Relaxed structures from a DFT study of C on Si's site near the interface of SiO2 on the polar faces of 4H-SiC (model 3)

They can include metastable forms and reference structures, such as a clean host or a free molecule. Learned potentials proposed many of the starting structures, and made any amorphous part.

A periodic cell (C92H8O62Si118, charge +1, net moment 1 μB), relaxed in r2SCAN:
280
Lattice="11.0972 0 0 -0.4268 11.089 0 -0.2774 0.1456 26.3739" pbc="T T T"
C 4.138 4.496 0.606
C 3.297 7.483 0.616
C 0.046 0.055 0.729
C 8.04 0.79 0.661
C 5.04 1.527 0.689
C 1.97 2.187 0.739
C 10.14 3.015 0.716
C 7.147 3.765 0.669
C 1.17 5.224 0.737
C 5.521 9.645 0.672
C 9.31 5.97 0.781
C 6.326 6.711 0.754
C 0.347 8.174 0.78
C 8.521 8.986 0.81
C 2.423 10.411 0.823
Si 3.727 2.751 1.229
Si 9.782 1.266 1.261
Si 6.747 2.028 1.302
Si 0.737 3.5 1.324
Si 8.861 4.245 1.311
Si 5.864 4.983 1.3
Si 2.879 5.736 1.271
Si 8.043 7.206 1.334
Si 5.033 7.944 1.31
Si 4.198 10.886 1.271
Si -0.092 6.458 1.357
Si 2.039 8.662 1.371
Si 10.241 9.449 1.393
Si 7.186 10.187 1.363
Si 1.634 0.546 1.604
C 9.739 1.278 3.188
C 6.737 2.023 3.191
C 3.733 2.761 3.157
C 0.757 3.5 3.218
C 8.865 4.238 3.205
C 5.871 4.981 3.188
C 2.896 5.729 3.177
C -0.087 6.461 3.241
C 8.028 7.219 3.22
C 5.024 7.943 3.199
C 7.175 10.165 3.233
C 4.178 10.889 3.188
C 2.049 8.669 3.255
C 10.186 9.429 3.271
C 1.623 0.545 3.395
Si 6.31 0.3 3.84
Si 8.45 2.511 3.826
Si 5.448 3.256 3.811
Si 2.468 4 3.82
Si 10.575 4.737 3.849
Si 7.589 5.477 3.828
Si 4.596 6.216 3.826
Si 6.737 8.435 3.843
Si 3.353 1.048 3.874
Si 0.32 1.794 3.893
Si 1.62 6.945 3.862
Si 9.736 7.699 3.868
Si 3.754 9.171 3.853
Si 0.776 9.889 3.933
Si 8.889 10.656 3.862
C 6.31 0.297 5.737
C 8.446 2.513 5.728
C 5.453 3.257 5.714
C 2.471 3.999 5.725
C 10.581 4.74 5.745
C 7.589 5.478 5.727
C 4.599 6.217 5.723
C 6.733 8.432 5.737
C 3.75 9.175 5.749
C 3.338 1.045 5.763
C 0.328 1.787 5.776
C 1.62 6.952 5.755
C 9.728 7.699 5.76
C 0.768 9.903 5.808
C 8.877 10.651 5.757
Si 6.735 2.025 6.346
Si 8.873 4.243 6.349
Si 5.879 4.985 6.341
Si 1.619 0.554 6.394
Si 9.721 1.287 6.378
Si 3.751 2.773 6.359
Si 0.765 3.513 6.373
Si 2.898 5.721 6.362
Si -0.089 6.467 6.375
Si 8.017 7.204 6.36
Si 5.026 7.938 6.362
Si 2.05 8.672 6.396
Si 10.15 9.419 6.402
Si 7.166 10.152 6.366
Si 4.18 10.895 6.375
C 6.733 2.022 8.235
C 3.744 2.772 8.243
C 8.878 4.247 8.236
C 5.876 4.987 8.231
C 8.019 7.207 8.247
C 1.611 0.556 8.293
C 9.723 1.283 8.26
C 0.767 3.511 8.264
C 2.893 5.725 8.253
C -0.087 6.477 8.267
C 5.02 7.936 8.253
C 2.042 8.679 8.287
C 10.149 9.426 8.296
C 7.165 10.145 8.259
C 4.171 10.893 8.262
Si 7.165 3.756 8.841
Si 10.995 0.063 8.928
Si 8.018 0.784 8.87
Si 5.017 1.538 8.864
Si 2.05 2.284 8.908
Si 10.152 3.005 8.875
Si 4.167 4.489 8.871
Si 1.186 5.239 8.887
Si 9.299 5.979 8.868
Si 6.315 6.714 8.865
Si 3.316 7.442 8.9
Si 0.333 8.202 8.922
Si 8.449 8.919 8.917
Si 5.454 9.659 8.882
Si 2.464 10.406 8.905
C 5.009 1.537 10.749
C 7.168 3.762 10.717
C -0.11 0.073 10.848
C 8.013 0.772 10.753
C 2.054 2.293 10.819
C 10.152 2.997 10.764
C 4.16 4.49 10.764
C 1.176 5.244 10.78
C 9.307 5.984 10.754
C 6.318 6.72 10.75
C 3.302 7.439 10.811
C 0.334 8.219 10.841
C 8.458 8.91 10.838
C 5.448 9.653 10.772
C 2.458 10.419 10.815
Si 6.731 2.026 11.295
Si 8.887 4.253 11.326
Si 5.877 4.995 11.319
Si 1.605 0.574 11.448
Si 9.677 1.299 11.447
Si 3.776 2.78 11.446
Si 0.749 3.522 11.395
Si 2.877 5.7 11.419
Si -0.097 6.482 11.405
Si 8.022 7.166 11.437
Si 5.023 7.925 11.388
Si 2.045 8.696 11.444
Si 7.157 10.139 11.4
Si 4.181 10.899 11.386
Si 10.152 9.445 11.51
C 6.728 2.009 13.111
C 8.922 4.27 13.168
C 5.853 5.009 13.152
C 1.604 0.617 13.342
C 0.732 3.538 13.279
C 2.866 5.677 13.345
C -0.084 6.503 13.293
C 5.015 7.892 13.271
C 7.138 10.111 13.287
C 4.197 10.901 13.267
C 9.626 1.313 13.402
C 3.814 2.786 13.416
C 8.024 7.124 13.375
C 2.082 8.782 13.406
C 10.156 9.472 13.481
Si 6.328 0.344 13.787
Si 3.37 1.039 13.911
Si 0.248 1.838 13.885
Si 8.291 2.666 13.888
Si 5.654 3.312 13.896
Si 10.556 4.791 13.853
Si 7.541 5.286 13.9
Si 4.594 6.156 13.855
Si 1.619 6.964 13.909
Si 6.726 8.349 13.87
Si 2.432 3.933 13.976
Si 9.724 7.693 14
Si 3.851 9.185 13.953
Si 8.778 10.661 14.02
Si 0.792 10.018 14.08
C 7.162 3.748 15.133
O 6.448 0.551 15.409
O 3.447 0.851 15.537
O 0.129 2.038 15.508
O 10.427 4.958 15.519
O 4.635 5.93 15.5
O 1.736 7.382 15.454
H 9.735 7.632 15.48
O 6.625 8.181 15.501
O 2.213 3.678 15.625
O 4.195 9.207 15.584
O 0.984 10.304 15.721
O 8.45 10.644 15.659
H 7.163 3.729 16.22
Si 1.18 2.749 16.509
Si 5.473 8.751 16.494
Si 7.098 11.073 16.473
Si 2.412 0.189 16.586
Si -0.343 5.069 17.071
Si 4.506 6.093 17.075
O 1.781 1.505 17.335
O 6.268 9.918 17.29
O 7.908 1.15 17.504
O 2.884 5.896 17.491
O 0.724 6.31 17.492
O 4.991 7.565 17.513
O 0.403 3.729 17.556
O 2.699 10.494 17.8
O 5.191 4.884 17.857
O 9.526 5.559 17.987
C 1.883 6.508 17.968
O 6.883 3.171 18.864
Si 7.522 1.683 18.957
O 2.027 7.296 18.97
Si 5.577 4.06 19.201
Si 2.595 10.455 19.41
Si 9.615 6.194 19.494
O 10.5 7.579 19.534
O 6.472 0.69 19.707
O 4.361 3.096 19.652
O 8.894 1.732 19.817
O 1.198 9.648 19.752
O 3.846 9.544 19.889
O 8.122 6.538 19.958
Si 0.859 8.097 19.968
O 3.001 0.836 20.104
O 5.912 5.141 20.353
O 10.409 5.076 20.371
O 5.848 7.79 20.521
Si 3.77 2.099 20.802
Si 6.731 6.464 20.792
Si 4.757 8.869 21.05
Si 6.232 0.56 21.321
Si 8.98 1.705 21.428
O 1.193 7.65 21.464
O 4.957 1.472 21.704
O 5.56 10.103 21.743
O 2.858 2.996 21.782
O 9.341 3.187 21.932
Si 10.33 4.454 21.876
O 10.08 0.661 21.976
O 7.545 1.204 22.011
O 3.748 8.092 22.04
O 2.723 5.67 22.114
O 7.102 6.324 22.358
Si 2.436 7.238 22.433
O 0.659 4.086 22.505
Si 2.264 4.209 22.669
O 9.654 5.605 22.757
O 8.759 9.631 23.246
Si 8.257 5.988 23.434
Si 9.503 11.062 23.432
O 2.011 7.562 23.978
O -0.116 11.05 24.085
O 2.721 4.173 24.23
O 8.648 7.277 24.298
Si 8.062 8.748 24.414
O 9.028 0.831 24.45
O 7.806 4.884 24.49
O 6.455 8.625 24.501
O 5.299 4.141 24.597
O 7.139 2.423 24.655
O 3.969 9.099 24.693
O 5.959 11.103 24.657
O 4.101 6.402 24.762
Si 3.939 4.818 25.12
Si 3.202 7.722 25.117
Si 7.594 0.989 25.186
Si 6.773 3.872 25.195
Si 5.393 9.675 25.193
Si 0.833 0.398 25.547
O 1.377 1.971 25.69
O 8.547 9.441 25.781
O 1.753 10.548 25.771
H 4.767 1.656 25.964
H 9.896 3.186 25.991
H 0.844 5.367 26.011
H 6.064 6.859 26.033
H 9.069 6.13 26.066
H 0.073 8.332 26.056

A periodic cell (C92H8O62Si118, charge +1, net moment 1 μB), relaxed in r2SCAN:
280
Lattice="11.0972 0 0 -0.4268 11.089 0 -0.2774 0.1456 26.3739" pbc="T T T"
C 4.138 4.503 0.605
C 3.313 7.489 0.625
C 0.05 0.059 0.723
C 8.045 0.796 0.658
C 5.044 1.532 0.685
C 1.979 2.182 0.727
C 10.147 3.018 0.71
C 7.144 3.768 0.667
C 1.179 5.227 0.733
C 5.528 9.653 0.674
C 9.317 5.972 0.773
C 6.332 6.717 0.753
C 0.356 8.178 0.772
C 8.527 8.989 0.801
C 2.431 10.423 0.81
Si 3.735 2.762 1.226
Si 9.78 1.27 1.257
Si 6.752 2.034 1.298
Si 0.737 3.508 1.324
Si 8.86 4.25 1.302
Si 5.865 4.99 1.296
Si 2.887 5.743 1.274
Si 8.048 7.21 1.327
Si 5.042 7.951 1.313
Si 4.208 10.892 1.27
Si -0.088 6.461 1.351
Si 2.045 8.661 1.367
Si 10.244 9.45 1.387
Si 7.191 10.193 1.358
Si 1.626 0.546 1.605
C 9.746 1.28 3.183
C 6.742 2.025 3.187
C 3.737 2.764 3.153
C 0.764 3.501 3.213
C 8.871 4.241 3.198
C 5.876 4.985 3.186
C 2.902 5.734 3.178
C -0.079 6.464 3.235
C 8.036 7.221 3.215
C 5.033 7.947 3.201
C 2.056 8.675 3.249
C 7.184 10.168 3.23
C 4.184 10.893 3.186
C 10.194 9.431 3.265
C 1.628 0.547 3.393
Si 6.317 0.302 3.837
Si 8.454 2.514 3.822
Si 5.454 3.26 3.808
Si 2.475 4.004 3.819
Si 10.579 4.742 3.845
Si 7.594 5.48 3.824
Si 4.603 6.22 3.826
Si 6.745 8.438 3.842
Si 3.359 1.051 3.871
Si 0.324 1.797 3.892
Si 1.626 6.949 3.86
Si 9.742 7.701 3.864
Si 3.761 9.175 3.852
Si 0.781 9.891 3.933
Si 8.895 10.658 3.859
C 6.317 0.297 5.731
C 8.453 2.515 5.723
C 5.459 3.258 5.708
C 2.478 4.002 5.722
C 10.588 4.742 5.74
C 7.596 5.479 5.721
C 4.605 6.219 5.721
C 6.741 8.432 5.735
C 3.756 9.177 5.746
C 3.344 1.047 5.758
C 0.335 1.79 5.772
C 1.627 6.956 5.752
C 9.736 7.7 5.756
C 0.775 9.905 5.805
C 8.885 10.652 5.753
Si 6.741 2.024 6.34
Si 8.88 4.246 6.345
Si 5.885 4.986 6.337
Si 1.626 0.556 6.393
Si 9.728 1.287 6.374
Si 3.758 2.774 6.355
Si 0.773 3.515 6.371
Si 2.905 5.724 6.361
Si -0.081 6.469 6.374
Si 8.025 7.204 6.358
Si 5.033 7.94 6.36
Si 2.057 8.674 6.396
Si 10.158 9.42 6.401
Si 7.173 10.153 6.363
Si 4.187 10.896 6.372
C 6.74 2.02 8.225
C 3.75 2.772 8.237
C 8.887 4.249 8.23
C 5.882 4.987 8.224
C 8.029 7.206 8.244
C 5.027 7.937 8.249
C 1.618 0.557 8.287
C 9.731 1.282 8.252
C 0.775 3.513 8.261
C 2.899 5.726 8.251
C -0.078 6.478 8.265
C 2.049 8.68 8.286
C 10.158 9.424 8.294
C 7.173 10.144 8.253
C 4.178 10.894 8.255
Si 7.172 3.754 8.829
Si -0.094 0.062 8.925
Si 8.025 0.784 8.862
Si 5.022 1.537 8.859
Si 2.057 2.284 8.904
Si 10.16 3.004 8.868
Si 4.173 4.488 8.865
Si 1.193 5.24 8.888
Si 9.311 5.98 8.87
Si 6.324 6.714 8.858
Si 3.322 7.444 8.9
Si 0.342 8.2 8.928
Si 8.456 8.918 8.914
Si 5.461 9.66 8.876
Si 2.471 10.408 8.905
C 8.019 0.77 10.742
C 5.014 1.535 10.743
C 7.175 3.755 10.697
C 6.329 6.717 10.74
C -0.102 0.07 10.841
C 2.06 2.291 10.814
C 10.159 2.993 10.752
C 4.167 4.486 10.756
C 1.185 5.243 10.784
C 9.323 5.984 10.76
C 3.31 7.441 10.808
C 8.464 8.908 10.832
C 5.455 9.653 10.764
C 2.464 10.416 10.805
C 0.344 8.215 10.851
Si 6.737 2.022 11.285
Si 8.89 4.246 11.308
Si 5.889 4.987 11.299
Si 1.614 0.569 11.44
Si 9.682 1.295 11.438
Si 3.78 2.775 11.445
Si 0.753 3.517 11.39
Si 2.89 5.699 11.411
Si -0.08 6.481 11.427
Si 8.031 7.164 11.434
Si 5.034 7.923 11.376
Si 7.164 10.138 11.393
Si 4.184 10.897 11.38
Si 2.057 8.707 11.461
Si 10.156 9.443 11.508
C 6.729 2.001 13.099
C 8.916 4.259 13.136
C 5.869 4.994 13.122
C 1.611 0.605 13.332
C 0.73 3.529 13.271
C 2.884 5.673 13.344
C 5.029 7.889 13.254
C 7.144 10.11 13.275
C 4.198 10.893 13.263
C 9.629 1.308 13.385
C 3.815 2.778 13.422
C -0.057 6.492 13.36
C 8.034 7.118 13.372
C 2.08 8.731 13.412
C 10.158 9.468 13.476
Si 6.33 0.337 13.78
Si 4.631 6.146 13.826
Si 3.372 1.026 13.919
Si 0.253 1.823 13.871
Si 8.292 2.659 13.873
Si 5.66 3.306 13.887
Si 10.532 4.759 13.858
Si 7.547 5.274 13.887
Si 1.67 6.98 13.875
Si 6.736 8.351 13.86
Si 3.856 9.177 13.939
Si 2.427 3.923 13.97
Si 9.723 7.696 14.01
Si 8.779 10.662 14.017
Si 0.8 10.009 14.064
C 7.167 3.742 15.117
O 6.448 0.551 15.399
O 3.431 0.828 15.544
O 0.128 2.013 15.489
O 10.264 4.838 15.501
O 4.736 5.914 15.458
H 9.733 7.649 15.492
O 6.637 8.203 15.488
O 2.168 3.711 15.622
O 2.038 7.09 15.571
O 4.189 9.181 15.571
O 0.992 10.264 15.709
O 8.447 10.655 15.652
H 7.17 3.724 16.204
Si 1.145 2.748 16.509
Si 5.478 8.749 16.488
Si 7.095 11.079 16.474
Si 2.39 0.173 16.603
C 1.873 6.428 16.648
Si 10.668 5.043 17.039
Si 4.514 6.091 17.028
O 0.692 6.279 17.096
O 1.761 1.509 17.321
O 2.851 5.953 17.298
O 6.261 9.923 17.281
O 7.895 1.152 17.507
O 0.335 3.715 17.534
O 5.014 7.55 17.486
O 2.626 10.486 17.837
O 5.112 4.886 17.867
O 9.544 5.618 18.01
O 6.84 3.174 18.821
Si 7.485 1.693 18.957
Si 5.55 4.075 19.205
O 2.091 7.417 19.263
Si 9.624 6.257 19.527
Si 2.52 10.473 19.462
O 10.518 7.603 19.576
O 6.446 0.695 19.71
O 4.35 3.113 19.676
O 8.852 1.76 19.823
O 8.105 6.607 19.942
O 3.826 9.623 19.914
O 1.132 9.735 19.89
O 2.959 0.889 20.102
Si 0.901 8.117 20.066
O 5.937 5.15 20.34
O 10.331 5.08 20.404
O 5.771 7.787 20.548
Si 3.745 2.121 20.817
Si 6.718 6.5 20.777
Si 4.677 8.874 21.068
Si 6.194 0.542 21.323
Si 8.939 1.711 21.432
O 4.93 1.468 21.712
O 0.992 7.795 21.671
O 2.87 3.047 21.809
O 5.526 10.091 21.765
Si 10.288 4.443 21.894
O 10.066 0.685 21.967
O 7.518 1.174 22.017
O 9.277 3.188 21.961
O 2.595 5.732 22.141
O 3.644 8.139 22.066
O 7.11 6.356 22.344
O 0.616 4.034 22.506
Si 2.308 7.304 22.463
Si 2.214 4.248 22.666
O 9.648 5.574 22.827
O 8.765 9.642 23.241
Si 8.241 6.009 23.435
Si 9.507 11.073 23.411
O 1.992 7.562 24.061
O -0.111 11.065 24.074
O 2.68 4.212 24.238
O 8.651 7.291 24.305
Si 8.072 8.762 24.407
O 9.042 0.826 24.458
O 7.728 4.947 24.51
O 6.465 8.646 24.51
O 5.258 4.081 24.609
O 7.182 2.446 24.651
O 3.975 9.106 24.71
O 5.954 11.127 24.668
O 4.135 6.403 24.776
Si 3.921 4.82 25.108
Si 3.222 7.718 25.122
Si 7.605 1.001 25.176
Si 6.75 3.877 25.188
Si 5.399 9.69 25.189
Si 0.824 0.404 25.535
O 1.393 1.975 25.697
O 8.561 9.45 25.781
O 1.768 10.583 25.773
H 4.772 1.662 25.96
H 9.902 3.188 25.985
H 0.858 5.371 26.008
H 6.067 6.866 26.032
H 0.084 8.331 26.047
H 9.073 6.138 26.058

A periodic cell (C92H8O62Si118, charge +2), relaxed in r2SCAN:
280
Lattice="11.0972 0 0 -0.4268 11.089 0 -0.2774 0.1456 26.3739" pbc="T T T"
C 4.136 4.506 0.601
C 3.313 7.494 0.615
C 0.048 0.057 0.717
C 8.043 0.796 0.651
C 5.043 1.535 0.679
C 1.983 2.171 0.71
C 10.147 3.016 0.704
C 7.142 3.768 0.663
C 1.181 5.224 0.726
C 6.33 6.718 0.748
C 5.528 9.655 0.669
C 9.316 5.972 0.767
C 0.354 8.177 0.763
C 8.525 8.988 0.789
C 2.433 10.432 0.795
Si 3.738 2.77 1.223
Si 9.771 1.271 1.254
Si 6.751 2.037 1.292
Si 0.728 3.514 1.323
Si 8.854 4.251 1.296
Si 5.863 4.992 1.29
Si 2.887 5.748 1.269
Si -0.093 6.462 1.346
Si 8.042 7.211 1.32
Si 5.039 7.954 1.306
Si 4.212 10.896 1.268
Si 2.04 8.658 1.361
Si 10.237 9.448 1.382
Si 7.188 10.196 1.352
Si 1.61 0.544 1.607
C 3.736 2.764 3.148
C 9.746 1.279 3.179
C 6.742 2.024 3.183
C 0.766 3.499 3.207
C 8.872 4.24 3.193
C 5.876 4.986 3.182
C 2.902 5.736 3.174
C -0.079 6.464 3.229
C 8.036 7.221 3.21
C 5.033 7.948 3.196
C 2.057 8.678 3.242
C 7.185 10.167 3.225
C 4.184 10.894 3.182
C 10.194 9.431 3.26
C 1.628 0.547 3.39
Si 6.316 0.303 3.835
Si 8.451 2.515 3.822
Si 5.453 3.262 3.806
Si 2.476 4.008 3.819
Si 10.575 4.744 3.844
Si 7.591 5.481 3.822
Si 4.603 6.222 3.824
Si 6.742 8.438 3.84
Si 3.762 9.176 3.85
Si 3.36 1.053 3.87
Si 0.319 1.799 3.893
Si 1.625 6.95 3.858
Si 9.738 7.702 3.863
Si 0.778 9.89 3.935
Si 8.892 10.658 3.859
C 6.317 0.295 5.728
C 8.454 2.515 5.72
C 5.459 3.258 5.705
C 2.478 4.002 5.719
C 10.59 4.742 5.736
C 7.597 5.479 5.718
C 4.606 6.219 5.718
C 1.627 6.956 5.748
C 6.742 8.431 5.732
C 3.756 9.176 5.742
C 3.344 1.046 5.755
C 0.336 1.79 5.77
C 9.736 7.7 5.753
C 0.776 9.905 5.804
C 8.886 10.651 5.751
Si 6.742 2.022 6.341
Si 8.882 4.245 6.347
Si 5.886 4.985 6.338
Si 1.628 0.555 6.396
Si 9.73 1.286 6.376
Si 3.759 2.773 6.357
Si 0.775 3.515 6.374
Si 2.907 5.723 6.362
Si -0.078 6.468 6.376
Si 8.027 7.203 6.36
Si 5.034 7.938 6.362
Si 2.059 8.673 6.399
Si 10.16 9.418 6.405
Si 7.175 10.151 6.365
Si 4.189 10.895 6.373
C 6.739 2.02 8.223
C 3.75 2.773 8.236
C 8.888 4.25 8.229
C 5.882 4.988 8.222
C 2.899 5.727 8.249
C 8.029 7.206 8.243
C 5.027 7.936 8.248
C 1.618 0.558 8.287
C 9.731 1.282 8.252
C 0.775 3.514 8.26
C -0.078 6.479 8.264
C 2.049 8.681 8.285
C 10.158 9.424 8.294
C 7.173 10.144 8.252
C 4.178 10.893 8.253
Si 7.174 3.753 8.832
Si -0.092 0.06 8.931
Si 8.027 0.782 8.867
Si 5.023 1.536 8.863
Si 2.058 2.283 8.91
Si 10.162 3.003 8.873
Si 4.175 4.487 8.871
Si 1.195 5.239 8.894
Si 9.313 5.98 8.876
Si 6.325 6.713 8.863
Si 3.324 7.443 8.906
Si 0.344 8.199 8.934
Si 8.458 8.917 8.92
Si 5.461 9.659 8.88
Si 2.473 10.406 8.91
C 8.019 0.769 10.742
C 5.013 1.535 10.742
C 7.175 3.755 10.696
C 6.329 6.718 10.741
C -0.103 0.07 10.842
C 2.06 2.292 10.815
C 10.16 2.993 10.753
C 4.166 4.486 10.758
C 1.185 5.244 10.786
C 9.325 5.985 10.762
C 3.309 7.441 10.809
C 8.465 8.907 10.833
C 5.455 9.653 10.764
C 2.464 10.417 10.804
C 0.344 8.215 10.852
Si 6.735 2.024 11.29
Si 8.889 4.248 11.315
Si 5.887 4.989 11.306
Si 1.613 0.571 11.447
Si 9.68 1.297 11.447
Si 0.752 3.519 11.399
Si 2.889 5.701 11.421
Si -0.08 6.482 11.439
Si 8.029 7.165 11.444
Si 5.032 7.924 11.384
Si 7.162 10.139 11.4
Si 4.183 10.899 11.387
Si 3.78 2.777 11.454
Si 2.057 8.709 11.47
Si 10.155 9.444 11.518
C 6.731 2.001 13.101
C 8.917 4.258 13.139
C 5.869 4.994 13.126
C 1.611 0.606 13.334
C 0.73 3.529 13.273
C 2.883 5.673 13.348
C 5.028 7.887 13.256
C 7.144 10.108 13.277
C 4.199 10.893 13.263
C 9.629 1.307 13.387
C 3.816 2.778 13.423
C -0.056 6.493 13.366
C 8.035 7.117 13.375
C 2.081 8.733 13.412
C 10.158 9.468 13.477
Si 6.33 0.337 13.787
Si 4.63 6.146 13.839
Si 3.371 1.026 13.927
Si 0.253 1.825 13.879
Si 8.29 2.661 13.881
Si 5.66 3.306 13.894
Si 10.532 4.759 13.87
Si 7.546 5.273 13.895
Si 1.673 6.984 13.89
Si 6.734 8.35 13.87
Si 3.856 9.178 13.945
Si 2.427 3.923 13.978
Si 9.723 7.696 14.019
Si 8.778 10.662 14.025
Si 0.801 10.011 14.072
C 7.166 3.742 15.122
O 6.452 0.553 15.401
O 3.431 0.824 15.546
O 0.125 2.015 15.493
O 10.256 4.831 15.506
O 4.737 5.911 15.465
H 9.73 7.653 15.5
O 6.633 8.2 15.492
O 2.169 3.703 15.622
O 2.043 7.109 15.575
O 4.192 9.187 15.571
O 0.993 10.265 15.71
O 8.446 10.652 15.654
H 7.168 3.724 16.208
Si 1.144 2.746 16.518
Si 5.475 8.748 16.498
Si 7.096 11.079 16.482
Si 2.393 0.169 16.614
C 1.868 6.433 16.648
Si 10.665 5.043 17.047
Si 4.504 6.089 17.039
O 0.682 6.284 17.074
O 1.761 1.506 17.322
O 2.84 5.939 17.288
O 6.26 9.923 17.283
O 7.899 1.156 17.506
O 0.338 3.717 17.536
O 5.003 7.55 17.488
O 2.631 10.482 17.84
O 5.106 4.887 17.875
O 9.54 5.617 18.012
O 6.833 3.172 18.816
Si 7.485 1.696 18.956
Si 5.547 4.073 19.213
O 2.101 7.401 19.253
Si 9.624 6.271 19.525
Si 2.513 10.466 19.469
O 10.516 7.612 19.569
O 6.455 0.689 19.71
O 4.348 3.112 19.686
O 8.853 1.77 19.819
O 8.101 6.617 19.931
O 3.835 9.643 19.923
O 1.129 9.732 19.895
Si 0.924 8.099 20.038
O 2.953 0.889 20.102
O 5.945 5.145 20.348
O 10.316 5.09 20.412
O 5.765 7.784 20.54
Si 3.745 2.111 20.82
Si 6.719 6.503 20.768
Si 4.678 8.874 21.065
Si 6.199 0.532 21.321
Si 8.938 1.716 21.426
O 4.933 1.454 21.711
O 0.993 7.785 21.658
O 2.878 3.033 21.825
O 5.539 10.081 21.772
Si 10.286 4.444 21.893
O 10.072 0.693 21.962
O 7.524 1.165 22.02
O 9.275 3.188 21.967
O 2.613 5.725 22.142
O 3.65 8.14 22.073
O 7.119 6.371 22.338
Si 2.309 7.299 22.439
O 0.618 4.033 22.499
Si 2.214 4.244 22.656
O 9.652 5.557 22.856
O 8.763 9.644 23.234
Si 8.241 6.016 23.43
Si 9.508 11.072 23.394
O 1.997 7.551 24.05
O -0.109 11.055 24.068
O 2.665 4.216 24.242
O 8.658 7.295 24.309
Si 8.074 8.762 24.397
O 9.056 0.816 24.465
O 7.697 4.98 24.521
O 6.468 8.652 24.515
O 7.21 2.458 24.648
O 5.245 4.051 24.615
O 3.972 9.112 24.711
O 5.952 11.138 24.668
O 4.15 6.399 24.78
Si 3.915 4.816 25.094
Si 3.227 7.712 25.099
Si 7.612 1.005 25.161
Si 6.746 3.88 25.177
Si 5.398 9.696 25.175
Si 0.812 0.399 25.524
O 1.407 1.968 25.702
O 8.566 9.449 25.778
O 1.779 10.608 25.775
H 4.771 1.664 25.954
H 9.902 3.186 25.979
H 0.861 5.367 26
H 6.067 6.866 26.026
H 0.079 8.328 26.038
H 9.069 6.139 26.051
